First-principles data

With ωB97M-V without VV10//ωB97X-D3(BJ), we obtain for gaseous ScOBr (name: bromooxoscandium) (remark: not checked against measurements) a mean static electronic polarisability of 8.12 Å3.

Calculations on C on the O site in tetragonal BaTiO3 (2c site, 2-fold coordinated by titanium, average site–Ti distance 1.99 Å) with DD-RSH-CAM (remark: the perfect host is probably unstable at 0 K) yield a (+4/-2) CTL above the VBM of 3.15 eV and a (+4/-2) CTL below the CBM of 1.21 eV.

With RPBE at r²SCAN's lattice, we obtain for Si on Hf's site next to Sn on Hf's site in monoclinic HfO2 (P21/c) (charge 0, C1 symmetry, local vibrational mode: the highest of 3, mainly a stretch of O-Si) (remark: its lab check passed, but had no case like this) a harmonic vibrational frequency of 826 cm^-1.

Calculations on polar orthorhombic (Pca21) HfO2 with Sc on 6.25% of the cation sites and F on 3.12% of the anion sites (mechanically free, single Hf30Sc2O62F2 SQS, monodomain, long axis as 1, polarization as 3, sign of P taken from the fluorite reference) with r²SCAN (remark: not checked against measurements) yield a piezoelectric tensor component d33 of -1.4 pm/V, a piezoelectric tensor component d31 of -3.7 pm/V, a piezoelectric tensor component d32 of -1.8 pm/V, a piezoelectric tensor component d15 of -3.4 pm/V, a piezoelectric tensor component d24 of 6.0 pm/V and a piezoelectric strain coefficient d33,f of a laterally clamped film, along c of -2.94 pm/V.

Calculations on the oxygen vacancy near the interface between a HfO2/SiO2 stack and Si0.75Ge0.25(001) strained to the silicon lattice (0.3 Å into the Si0.75Ge0.25 from interface 1, the upper (001) face of Si0.75Ge0.25 against SiO2, total charge 0, reaction: Si-Si + NH3 → Si-NH2 + H-Si) with HISS (remark: one path at one site in one model; not checked against measurements) yield an initial-state energy relative to the isolated neutral site and gas-phase NH3 of -1.80 eV, a ΔETS vs. neutral site + NH3(g) of 2.23 eV and a final-state energy relative to the isolated neutral site and gas-phase NH3 of 0.68 eV.

Calculations on the reaction CHO2* → H* + CO2 at a full inhibitor layer of HCOOH (bound by HCOOH → CHO2* + ½ H2; 7.2 per nm²) on bare (110) face of molybdenum (1.54 nm² supercell) with transition-state theory on optB88-vdW//r²SCAN+rVV10 (remark: r2SCAN+rVV10 missed its lab check on layers' densities and losses; a higher saddle may lie on the way) yield an Arrhenius activation energy Ea,f of the forward step, T = 250 °C of 1.43 eV, a log10(kf/s⁻¹) at 250 °C of -0.1 and a decadic logarithm of the reverse reaction rate constant, k in s⁻¹, at 250 °C of 7.3.

With r²SCAN, we obtain for magnesium-doped Hf0.5Zr0.5O2, antipolar orthorhombic phase (Pbca), 3.12% of cation sites doped, 1.56% of oxygen sites vacant as compensation (epitaxial constraint: polar phase (001), biaxial strain -1%, orientation of lowest energy for this phase, 1 SQS, Zr16Hf15MgO63) (remark: not checked against measurements) a shortest edge length of the pseudo-cubic unit cell of 4.999 Å, a length of the middle pseudocubic axis of 5.113 Å and a longest edge of the pseudocubic cell of 5.205 Å.

With r²SCAN, we obtain for the Σ5 (210)[001] symmetric tilt grain boundary in rock-salt MgO a largest cavity radius, center to nearest nucleus of 2.44 Å.

With ωB97M(2)//PBE0-D3(BJ), we obtain for the gas-phase reaction LaCp2(NHMe) → LaCp2 + NHMe (remark: not checked against measurements) a BDE at 298 K of 362.6 kJ mol⁻¹.

With r²SCAN, we obtain for Cl on C's site next to interstitial O in 4H-SiC (P63mc) (in its lowest form at each charge) (remark: not checked against measurements) a lowest principal value of the force dipole tensor at defect charge q = 0 (positive when it dilates the crystal) of 22.2 eV, a median of the three elastic dipole tensor eigenvalues for the defect with charge 0 (positive when the crystal tends to expand) of 27.1 eV and an elastic dipole tensor, max. principal value (q = 0, > 0 for expansion) of 32.2 eV.

With HSE06 on r²SCAN geometries, we obtain for an In atom (neighbours O at 2.06, 2.10, 2.16, 2.28 and 2.29 Å; H at 1.95 Å; nearest metal Ga at 2.99 Å; 1.95 Å from the defect) at an O vacancy holding one H (charge +1; as H on metal; the missing O was bonded to 3 In and 1 Zn; nearest metals In at 2.1 Å, In at 2.1 Å, In at 2.5 Å, Zn at 2.7 Å and Ga at 3.1 Å) in amorphous InGaZnO4 (cooled at 3 K/ps) (remark: such values missed their lab check, which had only other elements; a learned potential made the glass) a QCC C_Q for In-115 of -174 MHz and a quadrupolar asymmetry parameter ηQ of 0.72.

Calculations on polar orthorhombic (Pca21) ZrO2 with Ti on 6.25% of the cation sites ((001) film, +3% biaxial strain, Zr30Ti2O64 SQS cell, single domain, axis 1 = long axis, axis 3 ∥ P (fluorite reference)) with r²SCAN+rVV10 (remark: not checked against measurements) yield a stiffness matrix element C11 of 141 GPa, a stiffness matrix element C22 of 328 GPa, a stiffness matrix element C33 of 328 GPa, a stiffness matrix element C23 of 104 GPa, a stiffness matrix element C13 of 42 GPa and a stiffness matrix element C12 of 22 GPa.

With r²SCAN+rVV10, we obtain for the reaction Ru(cymene)(chd) → C16H21Ru* + H* (by C-H scission; Ru(cymene)(chd) = (1,3-cyclohexadiene)(p-cymene)ruthenium) at a full inhibitor layer of aniline (bound by aniline → C6H6N* + ½ H2; 1.9 per nm²) on bare (0001) face of ruthenium (1.57 nm² supercell) a QTAIM charge of the reacting Ru atom at the transition state of 0.13 e, a QTAIM charge of the reacting C atom at the transition state of -0.26 e and a QTAIM charge of the reacting H atom at the transition state of -0.08 e.

Calculations on gaseous WI3 (10 Pa in 100 Pa of N2) with unimolecular rate theory on CCSD(T)//PBE0-D3(BJ) (remark: the same calculation in ωB97M-V missed its lab check on main-group rates) yield a log10 of the upper-bound overall first-order rate of one-step unimolecular decomposition in s⁻¹ at 100 °C of -26.8, a log10 of the upper-bound overall first-order rate of one-step unimolecular decomposition in s⁻¹ at 200 °C of -18.6, a log10 of the upper-bound overall first-order rate of one-step unimolecular decomposition in s⁻¹ at 300 °C of -13.3 and a log10 of the upper-bound overall first-order rate of one-step unimolecular decomposition in s⁻¹ at 400 °C of -9.7.

Calculations on one F atom replacing one Sc atom 2.6 Å under the Sc-terminated (010) face of ScSi (axes c < a < b, F relaxes off the site) with r²SCAN+rVV10 on rescaled rev-vdW-DF2 geometries (remark: the same calculation in rev-vdW-DF2 missed its lab check on pure metals) yield a substitutional formation energy E_f (μ_F from gaseous HF minus 1/2 H2, μ_Sc from bulk solid Sc) of 2.27 eV and a solute segregation energy (zero at the corresponding site 4.8 Å deep, negative where this site is more stable) of -0.08 eV.

Calculations on the gas-phase reaction SiF2(CH3)2 → C2H6 + SiF2 with ωB97M-V//PBE0-D3(BJ) (remark: not checked against measurements) yield a heat of reaction, ΔH, at 298 K of 202.3 kJ mol⁻¹.